r2SCAN meta-GGA gives orthorhombic YGaTe2H2 (space group Pmm2, orthorhombic) (remark: doubtful: it includes the strain energy of another functional's geometry) a formation enthalpy of -0.43 eV atom⁻¹.
WC gives Ni2Ge3 (space group P-3m1) (remark: doubtful: it relaxed to a cell whose proportions differ from the given one's by over 8%) a formation enthalpy of -0.11 eV atom⁻¹.
rev-vdW-DF2 predicts that monoclinic MoV3O8 (space group C2/m, monoclinic) (remark: doubtful: it includes the strain energy of another functional's geometry) has a formation enthalpy of -2.43 eV atom⁻¹.
GGA-PBEsol gives RuIr2NbO8 (space group Cmmm) a formation enthalpy of -1.41 eV atom⁻¹.
GGA-PBEsol gives hexagonal CuMg4As3 (space group P-6m2, hexagonal) a formation enthalpy of -0.22 eV atom⁻¹.
MACE-MPA-0+D3(BJ) (machine-learned potential) gives monoclinic HfTi2GeO8 (space group P2/m, monoclinic) a formation enthalpy of -2.99 eV atom⁻¹.
MACE-MPA-0 (machine-learned potential) predicts that rhombohedral HfTa (space group R-3m, rhombohedral) has a formation enthalpy of 0.21 eV atom⁻¹.
PET-OMAD-S (machine-learned potential) predicts that trigonal TaMoN2 (space group P3m1, trigonal) has a formation enthalpy of -0.58 eV atom⁻¹.
r2SCAN meta-GGA gives tetragonal HfSn2O6 (space group I4/mmm, tetragonal) (remark: doubtful: it includes the strain energy of another functional's geometry) a formation enthalpy of -2.35 eV atom⁻¹.
r2SCAN meta-GGA gives rhombohedral LaLuCO (space group R3m, rhombohedral) a formation enthalpy of -1.81 eV atom⁻¹.
r2SCAN meta-GGA gives orthorhombic LiGaTaP3 (space group Ama2, orthorhombic) a formation enthalpy of -0.35 eV atom⁻¹.
GGA-PBEsol predicts that Sn2GeC (space group Cm) has a formation enthalpy of 0.74 eV atom⁻¹.